Calculated properties

DFT (r2SCAN) run on orthorhombic Ba2PdAuIn4 (Amm2), Au-197 Mossbauer data finished: Mössbauer quadrupole splitting of gold = 1.59 mm/s, principal EFG component Vzz at the Au site = 14.6 ×10²¹ V/m², asymmetry parameter of the electric field gradient at Au = 0.43
r²SCAN+rVV10 run on hexagonal SrAu3Bi3 (P63/m), Au-197 Mossbauer data finished: Mössbauer quadrupole splitting of gold = 2.37 mm/s, principal EFG component Vzz at the Au site = 22.1 ×10²¹ V/m², asymmetry parameter of the electric field gradient at Au = 0.28
DFT (r2SCAN) run on tetragonal SrTaIr2Al (I-4m2), Ir-193 Mossbauer data finished: Mössbauer quadrupole splitting of iridium = -3.64 mm/s, principal EFG component Vzz at the Ir site = -21.9 ×10²¹ V/m², asymmetry parameter of the electric field gradient at Ir = 0.70
DFT (r2SCAN) run on monoclinic CuAgAu (P21/m), Au-197 Mossbauer data finished: Mössbauer quadrupole splitting of gold = -1.46 mm/s, principal EFG component Vzz at the Au site = -13.8 ×10²¹ V/m², asymmetry parameter of the electric field gradient at Au = 0.02
DFT (r2SCAN) run on orthorhombic Fe3Pd4Au (Pmma), Au-197 Mossbauer data finished: Mössbauer quadrupole splitting of gold = -0.58 mm/s, principal EFG component Vzz at the Au site = -5.47 ×10²¹ V/m², asymmetry parameter of the electric field gradient at Au = 0.00
DFT (r2SCAN) run on Ca2MgAu2 (P4/mbm), 197Au Mössbauer spectrum finished: Mössbauer quadrupole splitting of gold = 1.38 mm/s, principal EFG component Vzz at the Au site = 12.7 ×10²¹ V/m², asymmetry parameter of the electric field gradient at Au = 0.41
r²SCAN+rVV10 run on SrAu2Br8 (I422), 197Au Mössbauer spectrum finished: Mössbauer quadrupole splitting of gold = -0.10 mm/s, principal EFG component Vzz at the Au site = -0.95 ×10²¹ V/m², asymmetry parameter of the electric field gradient at Au = 0.07
DFT (r2SCAN) run on hexagonal Sc8IrGa3 (P63mc), Ir-193 Mossbauer data finished: Mössbauer quadrupole splitting of iridium = 1.78 mm/s, principal EFG component Vzz at the Ir site = 11.5 ×10²¹ V/m², asymmetry parameter of the electric field gradient at Ir = 0.00
DFT (r2SCAN) run on tetragonal FeRu4Ir4 (I4/mmm), Ir-193 Mossbauer data finished: Mössbauer quadrupole splitting of iridium = 0.53 mm/s, principal EFG component Vzz at the Ir site = 3.40 ×10²¹ V/m², asymmetry parameter of the electric field gradient at Ir = 0.31
DFT (r2SCAN) run on tetragonal Ca4PtAu (P4/mmm), Au-197 Mossbauer data finished: Mössbauer quadrupole splitting of gold = -0.33 mm/s, principal EFG component Vzz at the Au site = -3.11 ×10²¹ V/m², asymmetry parameter of the electric field gradient at Au = 0.00
DFT (r2SCAN) run on hexagonal Y3Mg3Au2Zn (P-62m), Au-197 Mossbauer data finished: Mössbauer quadrupole splitting of gold = 1.95 mm/s, principal EFG component Vzz at the Au site = 18.4 ×10²¹ V/m², asymmetry parameter of the electric field gradient at Au = 0.00
DFT (r2SCAN) run on orthorhombic Cu5Au (Cmmm), Au-197 Mossbauer data finished: Mössbauer quadrupole splitting of gold = -0.07 mm/s
DFT (r2SCAN) run on Mg8Au2Ga (C2/m), 197Au Mössbauer spectrum finished: Mössbauer quadrupole splitting of gold = 0.66 mm/s, principal EFG component Vzz at the Au site = 5.87 ×10²¹ V/m², asymmetry parameter of the electric field gradient at Au = 0.61
r²SCAN+rVV10 run on orthorhombic Rb2AuAs (Cmcm), Au-197 Mossbauer data finished: Mössbauer quadrupole splitting of gold = -5.51 mm/s, principal EFG component Vzz at the Au site = -51.9 ×10²¹ V/m², asymmetry parameter of the electric field gradient at Au = 0.05
DFT (r2SCAN) run on orthorhombic Hf3NiIr2GaAl2 (Amm2), Ir-193 Mossbauer data finished: Mössbauer quadrupole splitting of iridium = 6.91 mm/s, principal EFG component Vzz at the Ir site = 44.4 ×10²¹ V/m², asymmetry parameter of the electric field gradient at Ir = 0.22
DFT (r2SCAN) run on V6AuSb (Pm-3), 197Au Mössbauer spectrum finished: Mössbauer quadrupole splitting of gold = 0.43 mm/s, principal EFG component Vzz at the Au site = 4.06 ×10²¹ V/m², asymmetry parameter of the electric field gradient at Au = 0.00
DFT (r2SCAN) run on tetragonal Sc2CuAu (P4/mmm), Au-197 Mossbauer data finished: Mössbauer quadrupole splitting of gold = 0.91 mm/s, principal EFG component Vzz at the Au site = 8.56 ×10²¹ V/m², asymmetry parameter of the electric field gradient at Au = 0.00
DFT (r2SCAN) run on monoclinic Sc6AuGa3 (P21/m), Au-197 Mossbauer data finished: Mössbauer quadrupole splitting of gold = -3.08 mm/s, principal EFG component Vzz at the Au site = -26.0 ×10²¹ V/m², asymmetry parameter of the electric field gradient at Au = 0.85
DFT (r2SCAN) run on tetragonal SrIrAl5 (P4/mmm), Ir-193 Mossbauer data finished: Mössbauer quadrupole splitting of iridium = 0.34 mm/s, principal EFG component Vzz at the Ir site = 2.23 ×10²¹ V/m², asymmetry parameter of the electric field gradient at Ir = 0.00
DFT (r2SCAN) run on monoclinic AuZn11In (C2/m), Au-197 Mossbauer data finished: Mössbauer quadrupole splitting of gold = -1.81 mm/s, principal EFG component Vzz at the Au site = -15.5 ×10²¹ V/m², asymmetry parameter of the electric field gradient at Au = 0.79
DFT (r2SCAN) run on HfNiIrGa (F-43m), 193Ir Mössbauer spectrum finished: Mössbauer quadrupole splitting of iridium = 0.18 mm/s, principal EFG component Vzz at the Ir site = 1.16 ×10²¹ V/m², asymmetry parameter of the electric field gradient at Ir = 0.00
DFT (r2SCAN) run on tetragonal LaAu4Ga4 (P42/nmc), Au-197 Mossbauer data finished: Mössbauer quadrupole splitting of gold = -0.99 mm/s, principal EFG component Vzz at the Au site = -8.75 ×10²¹ V/m², asymmetry parameter of the electric field gradient at Au = 0.62
DFT (r2SCAN) run on rhombohedral LiIrF6 (R-3), Ir-193 Mossbauer data finished: Mössbauer quadrupole splitting of iridium = 7.01 mm/s, principal EFG component Vzz at the Ir site = 45.4 ×10²¹ V/m², asymmetry parameter of the electric field gradient at Ir = 0.10